Calculated properties

[DFT (r2SCAN)] amorphous In-Ga-O with In:Ga = 1:2, O atom (bonded to 1 In and 2 Ga; 3.11 Å from the defect) at an O vacancy holding one H (charge -1; as H on metal; the missing O was bonded to 1 In and 3 Ga; nearest metals In at 2.0 Å, Ga at 2.1 Å, Ga at 2.2 Å, Ga at 2.4 Å and Ga at 3.2 Å) (remark: not checked against measurements; a learned potential made the glass; metals trap two of the electrons, and in HSE06 such forms are almost never as stable as charge +1; without the cell's charged background, about 0.2 eV higher per unit of positive charge; with the core hole its sign may differ): O 1s XPS binding energy shift (initial-state approximation) referenced to the mean of all O sites in the defect-free film = -0.42 eV, initial-state oxygen 1s core-electron binding energy minus that of the same atom without the defect = 0.12 eV
[B2GP-PLYP-D3(BJ)//ωB97X-D3(BJ)] gas-phase dissociative electron attachment e⁻ + SiCpH2 → SiCpH + H⁻ (remark: not checked against measurements): 0 K thermochemical threshold energy = 1.63 eV
[r2SCAN+rVV10] α-Al2O3(0001)-supported Pt_5 cluster (bare support), lowest-lying isomer found, unreacted with the support (remark: this method missed its lab check; the flat form isn't level): −E_form per atom of the adsorbed cluster, relative to isolated adatoms (positive = stable) = 1.77 eV, energy required to detach a single atom from the cluster onto the bare surface as an isolated adatom = 2.10 eV, energy per metal atom referenced to the bulk phase of the metal = 1.90 eV, energy released per atom on forming the adsorbed cluster from free gas-phase atoms (positive if exothermic) = 4.21 eV, energy cost of dividing into two surface-bound clusters with 3 and 2 atoms = 2.56 eV
[optB88-vdW//rev-vdW-DF2] reaction Ir(cyclo[CH2CHCHCHCHCH])(EtCp)* → Ir(EtCp)* + cyclo[CH2CHCHCHCHCH]* on Ir(111) (remark: this method puts whole depositions too far uphill): surface reaction energy ΔE, each adsorbate in its own cell = -0.86 eV
[PBE0-D3(BJ)//ωB97X-D3(BJ)] formation of TaBr4 and CH3Br from TaBr5 and CH3 via gas-phase abstraction (remark: the same calculation in ωB97M-V missed its lab check on transition metals' reaction enthalpies; strong spin-orbit coupling is left out): enthalpy change from reactants to products at 298 K = -21.4 kJ/mol
[HSE06 (relaxed in HSE06)] Cl on O's site in amorphous In-Ga-Zn oxide (In:Ga:Zn = 3:2:1), at an O site originally bonded to Ga at 1.84 Å, In at 2.08 Å, In at 2.11 Å, Fermi level at the conduction band minimum, against ½Cl2 and ½O2 (remark: a learned potential made the glass; not checked against measurements; one site in one model; the ion has left its site, so it's more like an interstitial near a neutral vacancy): defect formation energy E^f[X^q] for q = -1 = 4.04 eV
[r2SCAN+rVV10] layered hexagonal (held flat) Al0.67Sc0.33N with B on 8.33% of the cation sites, clamped to the wurtzite phase's (0001) plane at +3% biaxial strain, one quasi-random Al28Sc16B4N48 cell: effective coordination number of Al = 4.0, average length of bonds to Al = 1.936 Å, effective coordination number of Sc = 4.5, average length of bonds to Sc = 2.099 Å, effective coordination number of B = 2.5, average length of bonds to B = 1.459 Å
[DFT (r2SCAN)] amorphous InGaZnO4, O atom (bonded to 1 In and 2 Ga; 3.04 Å from the defect) at interstitial H (charge -1; as a hydroxyl; nearest metals Ga at 2.4 Å, Ga at 2.6 Å, Zn at 2.9 Å, In at 2.9 Å and Zn at 3.0 Å) (remark: such values missed their lab check; a learned potential made the glass; it may ionize in a larger cell; metals trap two of the electrons, and in HSE06 such forms are almost never as stable as charge +1; includes a lasting rearrangement of the glass): oxygen-17 quadrupolar coupling C_Q = 5.06 MHz, asymmetry parameter η of the electric field gradient tensor = 0.15
[hybrid DFT (HSE06)] β-Si3N4, oxygen at the nitrogen position neighboring the oxygen interstitial, lowest-energy configuration for each charge state (remark: the supercell may bias an open shell's anisotropy; not checked against measurements): P_min (q = 0), lowest principal value of the elastic dipole tensor P_ij (P > 0 for expansion) = -0.2 eV, intermediate principal elastic dipole component, charge 0 (sign convention: positive = expansive) = 6.1 eV, largest eigenvalue of the defect force-dipole tensor at charge 0 (positive when the defect expands the lattice) = 8.3 eV
[transition-state theory on RPBE//r2SCAN+rVV10] a-SiO2 with 4.1 Si-CH3 groups/nm², etch step (*O)3Si(CH3) + H2O(g) → (*O)2Si(CH3)(OH) + *OH (H2O breaking the Si-O back bond), Si site with initial Si-O bond lengths of 1.61, 1.64 and 1.66 Å and Si-C of 1.84 Å, cleavage of the 1.66 Å bond, 1.45 nm² surface cell (remark: r2SCAN+rVV10 missed its lab check on barriers; may include the release of crowding strain; one patch of a glass that a learned potential made; one site of one small amorphous model): log10 of the rate of passage through the TS in s⁻¹ per free site from the gas-phase reactant at 1 Torr and 25 °C = -22.2, log10 of the rate of passage through the TS in s⁻¹ per free site from the gas-phase reactant at 1 Torr and 250 °C = -11.6, log10 of the rate of passage through the TS in s⁻¹ per free site from the gas-phase reactant at 1 Torr and 600 °C = -5.8
[hybrid DFT (HSE06)] spinel CuRh2S4, r2SCAN-relaxed structure: specific Sharvin conductance, (001) plane = 0.264 ×10¹⁵ S/m², specific Sharvin conductance, (110) plane = 0.310 ×10¹⁵ S/m², specific Sharvin conductance, (111) plane = 0.335 ×10¹⁵ S/m²
[transition-state theory on HSE06-D3(BJ)//r2SCAN+rVV10 (no better than guessing on published processes)] wurtzite CoO(0001) with 5.7 bridging OH per nm² (a model of cobalt's native oxide) versus amorphous SiO2 with 4.1 OH per nm², initial uptake of HfCl4 after the inhibitor aniline (100 Pa; a layer with a one-molecule gap in each cell wherever it stays), precursor at 10 Pa (remark: r2SCAN+rVV10 missed its lab check on sticking probabilities; first steps on ideal surfaces, not a film's selectivity; one patch of a glass that a learned potential made; the slab has a lower form; this approach missed its lab check on selectivity; uptake on oxidised Co may be too high): log10 of the uptake rate on oxidised Co over that on SiO2 at 150 °C = 0.0, log10 of the uptake rate on oxidised Co over that on SiO2 at 250 °C = 0.0, log10 of the uptake rate on oxidised Co over that on SiO2 at 350 °C = 0.0
[LAK on r2SCAN geometries] amorphous In-Zn-O with In:Zn = 1:3, O atom (bonded to 1 In and 3 Zn; 3.16 Å from the defect) at an O vacancy holding one H (charge -1; as H on metal; the missing O was bonded to 1 In and 3 Zn; nearest metals Zn at 1.5 Å, Zn at 1.7 Å, Zn at 1.8 Å, Zn at 2.6 Å and Zn at 2.9 Å) (remark: such values missed their lab check; a learned potential made the glass; metals trap two of the electrons, and in HSE06 such forms are almost never as stable as charge +1): oxygen-17 quadrupolar coupling C_Q = -0.95 MHz
[TASK on r2SCAN geometries] Ge (Fd-3m) with C on 1.56% of the Ge sites (6.8×10²⁰ cm⁻³), periodic array of neutral dopants, at the undoped r2SCAN lattice, no spin-orbit coupling, conduction band edge taken at L (remark: not checked against measurements): rms electron–defect scattering matrix element of the dopant multiplied by supercell volume Ω, for q = 0.96 Å⁻¹ at 0.02 eV from the conduction band edge = 240 eV Å³
[B2GP-PLYP-D3(BJ)//ωB97X-D3(BJ)] gas-phase dissociation HfPh(OMe)3 → HfPh(OMe)2 + OCH3 (remark: not checked against measurements): BDE at 0 K = 5.44 eV
[LAK on r2SCAN geometries] amorphous phase of In-Ga-Zn-O with 5:1:3 cation stoichiometry, In atom (bonded to 6 O; 3.73 Å from the defect) at an O vacancy (charge 0; the missing O was bonded to 4 In; nearest metals In at 1.8 Å, In at 2.2 Å, In at 2.3 Å, In at 2.5 Å and In at 3.7 Å) (remark: such values missed their lab check, which had only other elements; a learned potential made the glass; the sign means little, as η is near 1): ¹¹⁵In quadrupolar coupling constant C_Q = -70 MHz
[ωB97M-V without VV10//ωB97X-D3(BJ)] gaseous MnI2, name: manganese diiodide (remark: not checked against measurements): electronic contribution to the mean static polarizability = 15.1 Å3
[DFT (LDA)] wurtzite-phase AlN, (0001) film, +1% biaxial strain, homogeneous polarization switching via the h-BN-like structure: spontaneous polarization P_s (half the switched charge along c) = 131.0 μC cm⁻²
[RPBE//r2SCAN+rVV10] hydroxylated (010) surface of β-Ga2O3 with terminal and bridging OH densities of 5.8 and 5.8 nm⁻², respectively, reaction O-H* + ZrCl4 → O-ZrCl3* + HCl (first ligand exchange), slab model with a 1.37 nm² lateral cell (remark: not checked against measurements): adsorption energy prior to reaction, negative for binding = -0.78 eV, reaction energy ΔE, separated reactants → separated products, at the most favorable site found = -0.41 eV
[HSE06 + Boltzmann transport with a constant mean free path] Lu2NiSn6 (Cmmm), r2SCAN structure, axes a < c < b (remark: the same calculation in r2SCAN missed its lab check; a component's sign depends on the scattering that is assumed; so anisotropic that a polycrystal's value can lie far from the mean): initial slope dρ_H/dB of the ordinary Hall resistivity for B ∥ a at 295 K (negative if electron-like) = 5.19 ×10⁻¹⁰ m³/C, ordinary Hall effect (OHE) coefficient in a weak b-axis magnetic field at 295 K (negative for electrons) = 1.81 ×10⁻¹⁰ m³/C, 295 K low-field ordinary Hall coefficient (B along c, electrons negative, holes positive) = 3.58 ×10⁻¹⁰ m³/C, ordinary ⟨R_H⟩ (295 K, B → 0, orientation average) = 3.53 ×10⁻¹⁰ m³/C
[transition-state theory on rev-vdW-DF2//r2SCAN+rVV10] OH-terminated a-WO3 (4.1 OH/nm²) as a model for tungsten native oxide, butanal adsorbed, surface cell area 1.46 nm², p = 10 Pa (remark: not checked against measurements; one patch of a glass that a learned potential made): log10 θ_mol,eq (fractional, non-reactive) at 250 °C = -4.5
[HSE06 on r2SCAN geometries] amorphous Ga-Zn-O with Ga:Zn = 5:1, Ga atom (bonded to 5 O; to 4 O without the defect; 2.51 Å from the defect) at interstitial H (charge -1; as a hydroxyl; nearest metals Ga at 2.3 Å, Zn at 2.4 Å, Ga at 2.5 Å, Ga at 2.6 Å and Ga at 2.7 Å) (remark: such values missed their lab check; a learned potential made the glass; metals trap two of the electrons, and in HSE06 such forms are almost never as stable as charge +1; includes a lasting rearrangement of the glass): gallium-71 quadrupolar coupling C_Q = 15.8 MHz
[hybrid DFT (HSE06)] diamond cubic Si (Fd-3m), Al on Si's site next to B on Si's site, charge -1, spin 1/2, about C3v symmetry, nucleus: Si with 4 Si at 2.36 to 2.37 Å, 6.44 Å from the atom with the most spin, mean of 3 alike (remark: probably depends on the cell's size): integrated spin magnetization in the atom's Voronoi volume = 0.011 electrons, site-projected net spin of p character (PAW sphere) = 0.005 electrons
[r2SCAN+rVV10] Ge(001)-(2×1), bare except at the reaction site, reaction GeH3* → GeH2* + H* (decomposition of an adsorbed fragment; the group's H moves to a surface Ge atom that is bonded to its site, and its Ge atom bonds to a surface Ge atom that is bonded to its site) at neighbouring atoms of two dimers in one row (Ge-GeH3 and Ge-H), slab model with a 2.56 nm² lateral cell: R(H-Ge) in the transition-state geometry, new bond = 1.57 Å, R(Ge-Ge) in the transition-state geometry, new bond = 2.75 Å, TS bond length of the Ge–H bond that is cleaved = 2.48 Å, ν_i(TS), lower bound = 91 cm^-1
[B3LYP-D4/C-PCM with no outer waters] aqueous-phase [MnF(OH)(H2O)4]+, high-spin octahedral, S = 2: maximum harmonic frequency ω_max = 3819 cm^-1
[DFT-PBEsol] 3C-SiC (F-43m), Na migration by the interstitial mechanism, path: the lowest for long-range travel, charge +1 (remark: not checked against measurements): minimum eigenvalue of ΔP_ij = P_ij(saddle) − ⟨P_ij(ground state)⟩, averaged over orientations, P being the elastic dipole tensor (positive for expansion) = -14.5 eV, ΔP_2 (ΔP_1 ≤ ΔP_2 ≤ ΔP_3), principal values of the saddle-point elastic dipole minus the orientation-averaged ground-state dipole, positive = expansive = 9.2 eV, maximum eigenvalue of the elastic dipole difference P_saddle − ⟨P_gs⟩, with ⟨ ⟩ the average over orientations (positive = expansive) = 9.2 eV
[ωB97M-V/C-PCM//B3LYP-D4] oxidation of a model Si(100) site by HO2⁻ in water (Si-Si bond of Si(OH)F-Si, edge of a Si10 cage with H caps), multistep oxidation in 1 M etchant with 3 extra explicit solvent waters (remark: this method missed its lab check): relative Gibbs energy of the pre-reactive complex (25 °C, separated reactants as zero) = -27.9 kJ/mol, Gibbs free energy change for forming the intermediate adduct from the separated reactants at 25 °C = -40.5 kJ/mol, Gibbs free energy of TS2 (Si–O formation, Si–Si and O–O cleavage, H transfer) relative to the separated reactants at 25 °C = -15.3 kJ/mol, free energy of the product complex with respect to the isolated reactants at 25 °C = -542.7 kJ/mol
[ωB97X-D3(BJ)] gaseous GeF3Br⁺, doublet, cation of: bromotrifluorogermane: ZPE = 0.221 eV, minimum harmonic frequency ω_min = 77 cm^-1, harmonic wavenumber of the highest-frequency mode = 856 cm^-1
[DFT (LDA)] parallel-stacked bilayer WS2 in AbA BcB registry, stacking sequence read from the bottom up, capital letters denote anions (remark: not checked against measurements): valence band edge referenced to the upper vacuum level = -5.530 eV, energy of the conduction band bottom with the top-side vacuum level set to zero = -4.192 eV
[DFT (r2SCAN)] Ti3B4 (Immm) (remark: not checked against measurements): squared Drude plasma frequency (ħω_p)² along a = 27.3 eV², squared Drude plasma frequency (ħω_p)² along b = 12.2 eV², square of the intraband plasma energy along the c axis = 10.2 eV²
[ωB97X-D3(BJ)] gas-phase silyl-transfer TS leading from the reactants Ni(CH2CHCH2)2 and Si2H6 to the products Ni(CH2CHCH2)(SiH3) and SiH3CH2CHCH2, on the singlet surface: incipient Si–C bond distance = 2.11 Å, Mayer bond order (MBO) of the Si–C bond being formed = 0.71
[PBE0-D3(BJ)//ωB97X-D3(BJ)] gas-phase dissociative electron attachment e⁻ + Sb(OEt)2 → Sb(OEt)⁻ + OEt (remark: not checked against measurements; a structure keeps a stray imaginary mode): 0 K thermochemical threshold energy = 1.55 eV